Calculated properties

According to TPSSh, Al2BaO7Sb2 (space group #155) (uniaxial strain ∥ [11-20]: +2.4%) has a theoretical band gap of 4.18 eV.
According to HSE06, ordered PbSbO2I0.5Br0.5 (space group #6) has a theoretical band gap of 3.17 eV.
According to HSE06, Ca2Pd (space group #140) has a theoretical band gap of 0.00 eV.
According to LDA, PtW4 (space group #166) has a theoretical band gap of 0.00 eV.
According to HSE06, Li2MgS4Sn (space group #10) (fixed Li2MgSnSe4 cell) has a theoretical band gap of 1.66 eV.
Experiment gives unstrained Mg2SiO4 (forsterite, Pnma) a band gap of 8.8 eV (298 K, approximate value). According to HSE12, Mg2SiO4 (space group Cmc21) (+1.2% biaxial strain in the (001) plane) has a theoretical band gap of 7.10 eV.
According to HSE06, MgO2Sr (space group #129) has a theoretical band gap of 4.79 eV.
According to GW (G0W0@r2SCAN), B2CdGeO6 (space group #148) has a theoretical band gap of 5.97 eV.
According to HSE06, HfMoN6Zr4 (space group #156) has a theoretical band gap of 0.00 eV.
According to r2SCAN, TaNbV4 (space group F-43m) (on the lattice of ZrNbV4) has a theoretical band gap of 0.00 eV.
At the HSE06 level, Al2GaP3 (space group #71) shows a theoretical band gap of 0.00 eV.
At the HSE06 level, HfTaCd (space group P4/nmm) (on the lattice of HfTaAg) shows a theoretical band gap of 0.00 eV.
According to HISS, NbTa2Mo (space group F-43m) (on the lattice of NbW2Mo) has a theoretical band gap of 0.00 eV.
At the rVV10 level, Sb2Se2Te (space group #166) (under uniaxial strain of -3% in the [11-20] direction, other dimensions fixed) (remark: doubtful: the gap is so narrow that the bands may be crossed or inverted) shows a theoretical band gap of 0.05 eV.
At the HSE06 level, Al3Cu2Mo (space group #123) shows a theoretical band gap of 0.00 eV.
According to HSE06, BeLi2SnS4 (space group I-4) has a theoretical band gap of 3.66 eV.